DFT results

DFT-PBEsol predicts that the (010) surface of Sr2CeIrO6 (P21/c) (8.8 Å film) has a surface energy of 1.2 J/m².

DFT-r2SCAN predicts that the (100) surface of ScAl2Si (I-4m2) (9.7 Å film) has a work function of 3.9 eV.

DFT-r2SCAN predicts that the (101̄0) face of AlK₂F₆ (#164) (9.7 Å film) (remark: doubtful: a missing or small moment may come from starting with too little spin, or none) has a density of states within about 0.2 eV of the Fermi level of 1.475 states/eV per atom.

DFT-PBEsol gives GaIr₂CaSi (#129) a lowest optical phonon at the zone centre (negative if imaginary) of 57.58 cm⁻¹.

DFT-PBEsol gives Co substituting for Ir (next to 4 Ir and 4 Ni) in La2Ir5Ni5 (Pmmm) (1 in 10) a substitution energy of 0.6 eV.

DFT-PBEsol gives the (11-20) surface of Co2AgCu (R-3m) (7.7 Å film) a work function of 4.3 eV.

DFT-PBEsol predicts that the (110) face of CoRuBaO₅ (#15) (10.4 Å film) (remark: doubtful) has a net magnetic moment of 0.2 μB per atom.

HISS predicts that As substituting for P in LiEuPSe4 (Ama2) (25% As) has a density of states within about 0.4 eV of the Fermi level of 0.000 states/eV per atom, a net spin moment of the cell of 28 μB and a largest spin moment on one atom of 6.963 μB.

rVV10 gives a 2D slab of Mo₃Ta₂S₁₀ (#8) (1 layer) a density of states within about 0.2 eV of the Fermi level of 0.370 states/eV per atom.

DFT-PBEsol gives the (001) face of InIrO₄ (#14) (7.8 Å film) (remark: doubtful: the smearing may have much effect on the result) a work function of 5.7 eV.

DFT-r2SCAN predicts that Hf5Ga6 (Cmmm) has a density of states within about 0.4 eV of the Fermi level of 0.443 states/eV per atom.

DFT-r2SCAN predicts that Mg2Zn3Ga4 (Fmmm) has a lattice constant a of 5.137 Å, a lattice constant b of 8.654 Å, a lattice constant c of 13.86 Å, a density of 5.645 g/cm³, a mean distance to the nearest neighbour of 2.665 Å and a shortest distance between two atoms of 2.516 Å.

DFT-HSE06 gives the (110) face of Rh₂WMg (#123) (4.0 Å film) a computed band gap of 0.0 eV.

DFT-HSE06 gives Sc₄P₂SbAsO₁₆ (#71) a formation energy of -2.5 eV per atom.

MACE-MPA-0 (machine-learned potential) gives Al₃CoSc₂ (#194) (remark: without LO-TO splitting) a highest zone-center phonon frequency of 427 cm⁻¹.

DFT-PBEsol gives the (110) surface of Co2Pt3 (I4/mmm) (5.7 Å film) a mean distance to the nearest neighbour of 2.558 Å, a distance between the film's outermost nuclei of 3.782 Å and a shortest distance between two atoms of 2.512 Å.

DFT (LDA) predicts that the (100) face of Ga₂ZnMgBa (#119) (9.1 Å film) (remark: doubtful: it includes the strain energy of another functional's geometry) has a surface energy of 0.9 J/m².

DFT-PBEsol predicts that the Ba_{Rb} defect in AuRbCsP (#11) (1 in 8) (remark: doubtful) has a substitution energy of -0.2 eV.

MACE-MPA-0 (machine-learned potential) predicts that YHOS (#11) has a volume of 16 Å³ per atom.

rev-vdW-DF2 predicts that SrGe₂I₆ (#12) has a lowest optical phonon at the zone centre (negative if imaginary) of 24.51 cm⁻¹.

optB88-vdW predicts that the Si_{Al} defect in AlCu₄Zr (#216) (1 in 4) (remark: doubtful: it includes the strain energy of another functional's geometry) has a substitution energy of 1.1 eV.

DFT-HSE06 gives Sn substituting for Ga in Ca5GaGe2 (I4/mcm) (1 in 4) a substitution energy of -1.3 eV.

DFT-PBEsol gives the In_{Ca} defect in Ag₂CaSe₂ (#164) (1 in 6) a substitution energy of 3.5 eV.

WC predicts that the (010) face of Sc₅SeS₅ (#2) (10.9 Å film) has a work function of 3.6 eV.

MS0 gives the N_{C} defect (next to 3 Ta and 3 V) in CrVTaC₂ (#160) (1 in 14) a density of states within about 0.4 eV of the Fermi level of 0.673 states/eV per atom.

DFT-PBEsol gives the V_{Ti} (q = 0) defect (next to 2 Cu, 4 Mo and 8 Ti) in Cu₂MoTi₅ (#139) (32-atom cell, from the pure elements) a formation energy of 1.5 eV.

DFT-PBEsol predicts that the (110) face of PdScMg₂ (#216) (9.4 Å film) has a density of states within about 0.2 eV of the Fermi level of 0.827 states/eV per atom.

DFT (LDA) predicts that the (110) surface of monoclinic HfO2 (P21/c) (10.8 Å film) has an ionization potential of 6.2 eV.

DFT-PBEsol predicts that the (110) face of GaRu₂V₂ (#63) (11.9 Å film) has a density of states within about 0.2 eV of the Fermi level of 0.748 states/eV per atom.

DFT-PBEsol predicts that Ga₃AlMg₂S₄Se₄ (#1) has a bulk modulus of 38 GPa.

DFT (LDA) predicts that a sheet of PtS2 (Pbca) (4 layers) has an electron affinity of 4.4 eV.

r²SCAN+rVV10+SOC gives Bi substituting for Pb (site 3 of 4) in Pb4SnSe2Te3 (Fmm2) (1 in 12) (remark: doubtful: it includes the strain energy of another functional's geometry) a substitution energy of 0.9 eV.